Task: estimate the PBE result for CaNiCl3 in Pm-3m, cubic.
Answer: formation energy -1.18 eV atom⁻¹

Q: What does PBE give for W7Mo in Pm-3?
A: The formation energy is 0.10 eV atom⁻¹.

Q: What does PBEsol give for Sr2ZnN2 in I4/mmm, tetragonal?
A: The formation energy is -0.66 eV atom⁻¹.

Task: estimate the PBEsol result for In2BPAs2 in I-4m2, tetragonal.
Answer: formation energy 0.11 eV atom⁻¹

Q: What does PW91 give for TiAl in P-3m1, trigonal?
A: The formation energy is -0.16 eV atom⁻¹.
In experiments on TiAl (P4/mmm), the formation enthalpy is -75.32 kJ/mol, or -0.3903 eV/atom.

Q: What does PBE give for AgCu2Sb in P-6m2?
A: The formation energy is 0.17 eV atom⁻¹.

Q: What does PBEsol give for TiAl2B6 in R-3m, rhombohedral?
A: The formation energy is -0.36 eV atom⁻¹.

Q: What does RPBE give for Ni3Ti2S2 in R-3m, rhombohedral (remark: doubtful: it includes the strain energy of another functional's geometry)?
A: The formation energy is -0.34 eV atom⁻¹.

Task: estimate the PBEsol result for A15 Mo3Ge in Pm-3n, cubic.
Answer: formation energy -0.21 eV atom⁻¹
Experiment gives it a formation enthalpy of -21 kJ/mol, or -0.0544 eV/atom.

Task: estimate the r²SCAN result for TiVC2 in P4/mmm.
Answer: formation energy -0.80 eV atom⁻¹

Q: What does PET-OMAD-S (machine-learned potential) give for GaAl2P3 in P3m1, trigonal?
A: The formation energy is -0.51 eV atom⁻¹.

Task: estimate the PBEsol result for FeB-type TiSi in Pnma, orthorhombic.
Answer: formation energy -0.85 eV atom⁻¹
As measured, TiSi (Pnma) has a formation enthalpy of -39.2 kcal/mol (298 K).

Task: estimate the PET-OMat-S (machine-learned potential) result for Ti2CuAl in P4/mmm.
Answer: formation energy -0.24 eV atom⁻¹

Q: What does PBEsol give for fluorite-type AuGa2?
A: The formation energy is -0.25 eV atom⁻¹.

Q: What does PBEsol give for BAlSb2 in R3m, rhombohedral?
A: The formation energy is 0.34 eV atom⁻¹.

Q: What does PET-OMat-S (machine-learned potential) give for RuNiGe2 in P4/mmm, tetragonal?
A: The formation energy is -0.11 eV atom⁻¹.

Q: What does vdW-DF-cx give for pyrite-type RuS2 in Pa-3, cubic (remark: doubtful: it includes the strain energy of another functional's geometry)?
A: The formation energy is -0.85 eV atom⁻¹.
As measured, RuS2 (Pa-3) has a formation enthalpy of -196.6 kJ/mol (298 K).

Q: What does PBE give for BaB2H2 in P-3m1, trigonal?
A: The formation energy is 0.10 eV atom⁻¹.

Task: estimate the SevenNet-0 (machine-learned potential) result for HfZrCSi in P4/mmm.
Answer: formation energy -0.33 eV atom⁻¹

Task: estimate the PBEsol result for Pt2Ga3 in P-3m1, trigonal.
Answer: formation energy -0.61 eV atom⁻¹

Q: What does PBEsol give for MoRuCo2 in P4/mmm, tetragonal?
A: The formation energy is -0.02 eV atom⁻¹.

Task: estimate the PET-MAD-S 1.6 (machine-learned potential) result for AlB2-type NbB2 in P6/mmm, hexagonal.
Answer: formation energy -0.78 eV atom⁻¹
Measurements on it find a formation enthalpy of -246.9 kJ/mol (hexagonal).

Task: estimate the PBE result for CoRuAl2 in P4/mmm, tetragonal (superlattice with 1/1 periodicity).
Answer: formation energy -0.61 eV atom⁻¹

Q: What does r²SCAN give for NbWMo2 in Fm-3m, cubic?
A: The formation energy is -0.11 eV atom⁻¹.